Simulation summary

Ru(EtCp)2 adsorbed on a free monolayer of MoS2, 0.72 intact molecules per nm²
functional: r2SCAN+rVV10
remark: not checked against measurements
E_ads (negative for stable adsorption): -0.71 eV

HfCp(NMe2)3 adsorbed on Si(111), with one CH3 on each top Si atom, 0.87 intact molecules per nm²
functional: ωB97M-V//r2SCAN+rVV10
remark: not checked against measurements
E_ads (negative for stable adsorption): -0.67 eV

AlCl2I adsorbed on the (110) facet of Al3Ti with Al as the terminating layer
functional: rev-vdW-DF2
remark: this method missed its lab check
adsorption energy (negative values indicate binding): -2.20 eV
reaction energy to form it from solid aluminum and gaseous HCl, HI and H2: -5.10 eV

CH4 on bare TiO2 anatase (101), 0.86 intact molecules per nm²
functional: RPBE-D3//r2SCAN+rVV10
E_ads (negative for stable adsorption): -0.25 eV

MoCl5 on an a-Al2O3 surface with an OH density of 7.2 nm⁻², 0.90 intact molecules per nm²
functional: r2SCAN+rVV10
remark: not checked against measurements; one small patch, and a learned potential made the glass; the surface is metastable, as it has a lower form
E_ads (negative for stable adsorption): -1.96 eV

Pt(MeCp)Me3 adsorbed on amorphous InGaZnO4 with 6.9 OH per nm², coverage 0.86 per nm², intact
functional: r2SCAN+rVV10
remark: not checked against measurements; one small patch, and a learned potential made the glass; the surface is metastable, as it has a lower form
E_ads (negative for stable adsorption): -0.94 eV

NHNH on the (111) surface of rhodium precovered with 11.9 fluorine atoms per nm², supercell area of 1.01 nm²
functional: rev-vdW-DF2
remark: this method missed its lab check on clean surfaces
adsorption energy (negative values indicate binding): -2.45 eV
change in adsorption energy relative to the clean surface (positive = weaker binding): -0.44 eV

AlMe2Cl adsorbed on bare NiAl(110), coverage 1.08 per nm², intact
functional: vdW-DF2
remark: the same calculation in r2SCAN+rVV10 missed its lab check; counts from the monomer, though the vapour can be largely dimers
E_ads (negative for stable adsorption): -0.62 eV

CH3Br adsorbed on Si-terminated tetragonal MoSi2(112)
functional: rev-vdW-DF2
remark: this method missed its lab check
adsorption energy (negative values indicate binding): -0.43 eV
energy of formation from CH4(g), HBr(g) and H2(g): 0.33 eV

SiHI3 adsorbed on Si-terminated ZrSi2(021) (axes c < a < b)
functional: rev-vdW-DF2
remark: this method missed its lab check; some starts fell apart, so it may be short-lived
adsorption energy (negative values indicate binding): -0.82 eV
energy of formation from HI(g), SiH4(g) and H2(g): -2.83 eV

BF3 adsorbed on Si0.5Ge0.5(100)-(2×1), with one H on each dimer atom, coverage 0.82 per nm², intact
functional: r2SCAN+rVV10
remark: not checked against measurements; one random arrangement of the alloy
E_ads (negative for stable adsorption): -0.23 eV

Al(CH3)ClI adsorbed on Al/Sc-terminated Al3Sc(111)
functional: RPBE//rev-vdW-DF2
remark: the same calculation in rev-vdW-DF2 missed its lab check; some starts fell apart, so it may be short-lived
adsorption energy (negative values indicate binding): -1.08 eV
E_f [Al(s)/CH4(g)/HCl(g)/HI(g)/H2(g) references]: -2.40 eV